Calculated properties

Compound  Symmetry  System  Theory  Remark  Result
aqueous oxidation of the Si-Si bond of Si(NH2)3-SiH3 (a cluster model of silicon-rich nitride) by peracetic acid  -  stepwise oxidative pathway, 1 M etchant, 3 added explicit waters  LC-ωPBE-D3(BJ)/SMD//B3LYP-D4  this method missed its lab check  reactant-complex free energy at 25 °C, referenced to the free reactants 12.5 kJ mol⁻¹; first transition-state free energy referenced to the reactants at infinite separation (silicon–oxygen bond formation, 25 °C) 33.5 kJ mol⁻¹; Gibbs free energy of the intermediate (adduct) relative to the separated reactants at 25 °C -18.9 kJ mol⁻¹; Gibbs energy of the second transition state relative to the separated reactants, 2 Si-O bonds form, Si-Si breaks and O-O breaks, 25 °C 18.5 kJ mol⁻¹; Gibbs free energy of the product complex relative to the separated reactants at 25 °C -601.8 kJ mol⁻¹
zinc-blende InP  F-43m  Rh on In's site, in its lowest form at each charge  HSE06  the spin is unsure  relaxation volume in charge state 0 -16.3 Å3; lower bound over defect orientations of the formation energy change per unit tensile biaxial strain in the (001) plane, defect charge 0 -2 meV/%; upper bound over defect orientations of the formation energy change per unit tensile biaxial strain in the (001) plane, defect charge 0 100 meV/%; strain derivative of the defect formation energy for uniaxial stress along [110] (tensile strain positive), charge state 0, minimum over defect orientations -1 meV/%; rate of change of the formation energy with uniaxial-stress tensile strain along [110], q = 0, highest value over orientations 49 meV/%
SiH2CH3 adsorbed at Co/Si-terminated CoSi(100) with 1.3 nm⁻² of pre-adsorbed iPr-amd  -  1.56 nm² cell, iPr-amd: N,N'-diisopropylacetamidinate  r2SCAN+rVV10//rev-vdW-DF2  the same calculation in rev-vdW-DF2 missed its lab check on clean surfaces; the slab's lower magnetic state isn't used  reaction energy to form it from the gases CH4, SiH4 and H2 -1.30 eV
SiH2Cl adsorbed on Si-terminated MnP-type RhSi(011) (axes b < a < c) precovered with 4.4 CH2CHCH2 per nm²  -  1.58 nm² cell  r2SCAN+rVV10//rev-vdW-DF2  the same calculation in rev-vdW-DF2 missed its lab check on clean surfaces; the layer rearranges into a higher form than its reference, and a lower one may exist  reaction energy to form it from the gases SiH4, HCl and H2 -1.51 eV
wurtzite AlN  P63mc  Li on Al's site, net spin 3 μB at charge +1 and 2 μB at charge 0, in a metastable form at charge 0  HISS  the spin is unsure; this method missed its lab check  (+1/0) charge transition level above the VBM 0.96 eV; (+1/0) charge transition level below the CBM 5.66 eV
Ge(100)-(2×1) with one SH and one H on each dimer, all SH on the same side of the dimer row  -  etch step (*Ge)2(*GeH)Ge(SH) + HF(g) + HF(g) → (*Ge)2(*GeH)GeF + HF(g) + H2S(g) (HF replacing SH, with a second HF as the proton's relay), site Ge, bonds at the start: S 2.26 Å, Ge 2.45 Å, Ge 2.46 Å, Ge 2.50 Å, 1.28 nm² cell  ωB97M-V//r2SCAN+rVV10 with a CCSD(T) cluster correction  not checked against measurements  joint adsorption energy of both molecules prior to reaction, with negative values for bound states -0.85 eV
alpha-quartz SiO2  -  aluminum–sulfur defect pair (Al_{Si}–S_{O}), most stable configuration of each charge state  DD-r2SCAN  not checked against measurements  algebraically smallest eigenvalue of Pij, the elastic dipole tensor, in the +1 charge state with EF at the valence-band edge (positive if the crystal expands) -10.3 eV; intermediate principal double-force moment of the defect (elastic dipole, positive = expansive), charge +1, Fermi level at the top of the valence band 0.2 eV; maximum eigenvalue of the elastic dipole tensor Pij for q = +1 and EF = E_VBM (positive = expansive) 11.3 eV
the aqueous cleavage of the Si-N bond of Si(NHSiH3)(NH2)2-NHSiH3 (a cluster model of silicon nitride) by F⁻ with NH4⁺  -  3 further explicit waters, etchant at 1 mol/L, its parts already together, associative path  LC-ωPBE-D3(BJ)/SMD//B3LYP-D4  this method missed its lab check; the change with temperature is unreliable; probably overstates the barrier, as another protonated group would leave first; ωB97M-V's Si-N barriers are far below those from measured etch rates  log₁₀(k_TST/s⁻¹) per bond (80 °C, [preassociated etchant] = 1 M) 4.0